Simulation summary

Within r²SCAN, PtCo₃ [No. 59] is found to have a volume-normalised absorption cross-section of a small spherical particle in water over 400–700 nm of 10 μm²/μm³ and a volume-normalised absorption cross-section of a small spherical particle in water over 700–1350 nm of 3.4 μm²/μm³. Al₄Ga₂Zn [No. 11] was studied in r²SCAN, where its volume-normalised absorption cross-section of a small spherical particle in water over 400–700 nm equals 2.7 μm²/μm³ and its volume-normalised absorption cross-section of a small spherical particle in water over 700–1350 nm equals 0.64 μm²/μm³. Within r²SCAN, Cu2PdSe3 [C2/m] is found to have a volume-normalised absorption cross-section of a small spherical particle in water over 400–700 nm of 35 μm²/μm³ and a volume-normalised absorption cross-section of a small spherical particle in water over 700–1350 nm of 7.7 μm²/μm³. Ga₅Ba₄ [No. 194] was studied in r²SCAN, where its volume-normalised absorption cross-section of a small spherical particle in water over 400–700 nm equals 16 μm²/μm³ and its volume-normalised absorption cross-section of a small spherical particle in water over 700–1350 nm equals 4.9 μm²/μm³. Within r2SCAN+rVV10, InTeSe₃ [No. 11] is found to have a volume-normalised absorption cross-section of a small spherical particle in water over 400–700 nm of 13 μm²/μm³ and a volume-normalised absorption cross-section of a small spherical particle in water over 700–1350 nm of 2.4 μm²/μm³. AuPt₃As₈ [No. 148] was studied in r²SCAN, where its volume-normalised absorption cross-section of a small spherical particle in water over 400–700 nm equals 7.9 μm²/μm³ and its volume-normalised absorption cross-section of a small spherical particle in water over 700–1350 nm equals 2.3 μm²/μm³. Within r²SCAN, Pd₂MgLaP₂ [No. 164] is found to have a volume-normalised absorption cross-section of a small spherical particle in water over 400–700 nm of 16 μm²/μm³ and a volume-normalised absorption cross-section of a small spherical particle in water over 700–1350 nm of 12 μm²/μm³. Sr2Ag4Sb3As [P-4m2] was studied in r2SCAN+rVV10, where its volume-normalised absorption cross-section of a small spherical particle in water over 400–700 nm equals 14 μm²/μm³ and its volume-normalised absorption cross-section of a small spherical particle in water over 700–1350 nm equals 10 μm²/μm³. Within r²SCAN, Pt₂Pd₃Sb [No. 65] is found to have a volume-normalised absorption cross-section of a small spherical particle in water over 400–700 nm of 15 μm²/μm³ and a volume-normalised absorption cross-section of a small spherical particle in water over 700–1350 nm of 3.8 μm²/μm³. Mg3Pd4Zn [I4/mmm] was studied in r²SCAN, where its volume-normalised absorption cross-section of a small spherical particle in water over 400–700 nm equals 31 μm²/μm³ and its volume-normalised absorption cross-section of a small spherical particle in water over 700–1350 nm equals 3.4 μm²/μm³. ZnCuSr [No. 187] was studied in r²SCAN, where its volume-normalised absorption cross-section of a small spherical particle in water over 400–700 nm equals 30 μm²/μm³ and its volume-normalised absorption cross-section of a small spherical particle in water over 700–1350 nm equals 8.4 μm²/μm³. Within r²SCAN, Cr4InAlC2 [P-6m2] is found to have a volume-normalised absorption cross-section of a small spherical particle in water over 400–700 nm of 13 μm²/μm³ and a volume-normalised absorption cross-section of a small spherical particle in water over 700–1350 nm of 4.7 μm²/μm³. Ti4Ru5Sn [P4/mmm] was studied in r²SCAN, where its volume-normalised absorption cross-section of a small spherical particle in water over 400–700 nm equals 6.6 μm²/μm³ and its volume-normalised absorption cross-section of a small spherical particle in water over 700–1350 nm equals 2.1 μm²/μm³. Sn₄Ga₄Ba₃ [No. 71] was studied in r²SCAN, where its volume-normalised absorption cross-section of a small spherical particle in water over 400–700 nm equals 14 μm²/μm³ and its volume-normalised absorption cross-section of a small spherical particle in water over 700–1350 nm equals 6.9 μm²/μm³. Within r²SCAN, Pt₃La₄Si [No. 25] is found to have a volume-normalised absorption cross-section of a small spherical particle in water over 400–700 nm of 17 μm²/μm³ and a volume-normalised absorption cross-section of a small spherical particle in water over 700–1350 nm of 6.2 μm²/μm³. Within r²SCAN, Au₆CaSr₅ [No. 71] is found to have a volume-normalised absorption cross-section of a small spherical particle in water over 400–700 nm of 36 μm²/μm³ and a volume-normalised absorption cross-section of a small spherical particle in water over 700–1350 nm of 8.8 μm²/μm³. RhNb₂Ta [No. 131] was studied in r²SCAN, where its volume-normalised absorption cross-section of a small spherical particle in water over 400–700 nm equals 9.3 μm²/μm³ and its volume-normalised absorption cross-section of a small spherical particle in water over 700–1350 nm equals 2.7 μm²/μm³. Within r²SCAN, Ga₃Zn₃Ir₂Rh [No. 189] is found to have a volume-normalised absorption cross-section of a small spherical particle in water over 400–700 nm of 18 μm²/μm³ and a volume-normalised absorption cross-section of a small spherical particle in water over 700–1350 nm of 4.5 μm²/μm³. K3AuI [P21/m] was studied in r2SCAN+rVV10, where its volume-normalised absorption cross-section of a small spherical particle in water over 400–700 nm equals 20 μm²/μm³ and its volume-normalised absorption cross-section of a small spherical particle in water over 700–1350 nm equals 18 μm²/μm³. Within r²SCAN, CuRu₂Y₆ [No. 71] is found to have a volume-normalised absorption cross-section of a small spherical particle in water over 400–700 nm of 16 μm²/μm³ and a volume-normalised absorption cross-section of a small spherical particle in water over 700–1350 nm of 5.0 μm²/μm³. Within r²SCAN, Ir₃NiLa₂ [No. 166] is found to have a volume-normalised absorption cross-section of a small spherical particle in water over 400–700 nm of 14 μm²/μm³ and a volume-normalised absorption cross-section of a small spherical particle in water over 700–1350 nm of 3.0 μm²/μm³. Within r2SCAN+rVV10, La₄SiTe₂Se [No. 10] is found to have a volume-normalised absorption cross-section of a small spherical particle in water over 400–700 nm of 14 μm²/μm³ and a volume-normalised absorption cross-section of a small spherical particle in water over 700–1350 nm of 14 μm²/μm³. Within r²SCAN, ZnAuCuNi [No. 216] is found to have a volume-normalised absorption cross-section of a small spherical particle in water over 400–700 nm of 21 μm²/μm³ and a volume-normalised absorption cross-section of a small spherical particle in water over 700–1350 nm of 5.9 μm²/μm³. PdSr₃As₄ [No. 71] was studied in r2SCAN+rVV10, where its volume-normalised absorption cross-section of a small spherical particle in water over 400–700 nm equals 9.3 μm²/μm³ and its volume-normalised absorption cross-section of a small spherical particle in water over 700–1350 nm equals 3.0 μm²/μm³. MgNiZn11 [C2/m] was studied in r²SCAN, where its volume-normalised absorption cross-section of a small spherical particle in water over 400–700 nm equals 9.2 μm²/μm³ and its volume-normalised absorption cross-section of a small spherical particle in water over 700–1350 nm equals 2.6 μm²/μm³. Within r²SCAN, Ta3AlB4 [Pmmm] is found to have a volume-normalised absorption cross-section of a small spherical particle in water over 400–700 nm of 9.9 μm²/μm³ and a volume-normalised absorption cross-section of a small spherical particle in water over 700–1350 nm of 6.0 μm²/μm³. Zn₃Cu₉La [No. 12] was studied in r²SCAN, where its volume-normalised absorption cross-section of a small spherical particle in water over 400–700 nm equals 20 μm²/μm³ and its volume-normalised absorption cross-section of a small spherical particle in water over 700–1350 nm equals 2.8 μm²/μm³. InSc₂C [No. 194] was studied in r²SCAN, where its volume-normalised absorption cross-section of a small spherical particle in water over 400–700 nm equals 21 μm²/μm³ and its volume-normalised absorption cross-section of a small spherical particle in water over 700–1350 nm equals 6.0 μm²/μm³. Au₂Ba₃ [No. 167] was studied in r²SCAN, where its volume-normalised absorption cross-section of a small spherical particle in water over 400–700 nm equals 58 μm²/μm³ and its volume-normalised absorption cross-section of a small spherical particle in water over 700–1350 nm equals 6.9 μm²/μm³. Ni₂NbZrGe₄ [No. 99] was studied in r²SCAN, where its volume-normalised absorption cross-section of a small spherical particle in water over 400–700 nm equals 12 μm²/μm³ and its volume-normalised absorption cross-section of a small spherical particle in water over 700–1350 nm equals 4.1 μm²/μm³. Within r²SCAN, AlAg₂BaS₄ [No. 23] is found to have a volume-normalised absorption cross-section of a small spherical particle in water over 400–700 nm of 4.6 μm²/μm³ and a volume-normalised absorption cross-section of a small spherical particle in water over 700–1350 nm of 10 μm²/μm³. ZnRu₂Sc₄ [No. 166] was studied in r²SCAN, where its volume-normalised absorption cross-section of a small spherical particle in water over 400–700 nm equals 15 μm²/μm³ and its volume-normalised absorption cross-section of a small spherical particle in water over 700–1350 nm equals 4.7 μm²/μm³.